We ran r²SCAN+rVV10 on rock-salt CaO with 8 Ba for Ca in 16 formula units (one quasi-random cell, stress-free) (remark: not checked against measurements) and found that its energy relative to 0.5 rock-salt CaO + 0.5 rock-salt BaO is 234.0 meV per formula unit.